Calculated properties

Task: estimate the r2SCAN+rVV10 result for H1 Rb1 Sn1 [P2₁/m].
Answer: density 3.82 g/cm3, energy above the convex hull of competing phases -19 meV/atom and atomization energy per atom 2.49 eV/atom

Task: estimate the r2SCAN+U result for NiAl2O4 [Imma].
Answer: density 4.43 g/cm3 and energy above the convex hull of competing phases 61 meV/atom
Measurements on NiAl2O4 (spinel, Fd-3m) find a density of 4.45 g/cm³.

Q: What does r2SCAN+U+rVV10 give for F1 Ga1 Mn1 O3 [Imma]?
A: The density is 5.46 g/cm3 and the energy above the convex hull of competing phases is 50 meV/atom.

Task: estimate the r2SCAN meta-GGA result for orthorhombic perovskite HoGaO₃.
Answer: density 8.66 g/cm3 and energy above the convex hull of competing phases 27 meV/atom